According to r²SCAN, ScZr2Pt9 in P4/mmm has a volume-specific absorption cross-section σ_abs/V of a small sphere in H₂O (400–700 nm) of 6.7 μm²/μm³ and a volume-specific absorption cross-section σ_abs/V of a small sphere in H₂O (700–1350 nm) of 2.0 μm²/μm³. According to r²SCAN, CuNi3 in R-3m has a visible light transmission (VLT) through a 10 nm film of 21 %, a hyperbolic spectral bandwidth Δ(ħω) of 0.00 eV and a mean imaginary part of the interband dielectric function from 800 to 2500 nm of 32. At the r²SCAN level, In2Pd3Pt3 in Pmmm shows a lightness (L*) of 84, an a* (CIELAB colour) of 0.00, a CIELAB b* (+ yellow, − blue) of 3 and a metric chroma C*ab of 3. According to r²SCAN, AuCa6Sr2 in Fm-3m has a real part of the dielectric constant at a wavelength of 633 nm of -8.9 and a dielectric loss factor ε″ at 633 nm wavelength of 6.3. At the r²SCAN level, AgBa in Cmcm shows a 11 component of the elastic stiffness tensor in Voigt notation of 36.3 GPa, a 12 component of the elastic stiffness tensor in Voigt notation of 15.3 GPa, a 13 component of the elastic stiffness tensor in Voigt notation of 19.3 GPa, a 22 component of the elastic stiffness tensor in Voigt notation of 29.0 GPa, a 23 component of the elastic stiffness tensor in Voigt notation of 18.3 GPa and a 33 component of the elastic stiffness tensor in Voigt notation of 39.3 GPa. According to r²SCAN, Ti5Ga2Al in I4/mmm has a formation energy per atom of -0.40 eV/atom. At the r²SCAN level, Ti2CrCu in P4/mmm shows a shortest Ti–Cr distance of 2.65 Å and a shortest Ti–Cu distance of 2.67 Å. At the r²SCAN level, AlPt5Ti4 in P4/mmm shows an Im ε_inter at ħω = 0.5 eV of 69, an Im ε_inter at ħω = 0.75 eV of 39, an Im ε_inter at ħω = 1 eV of 51, an Im ε_inter at ħω = 1.25 eV of 35, an Im ε_inter at ħω = 1.5 eV of 24 and an Im ε_inter at ħω = 2 eV of 21.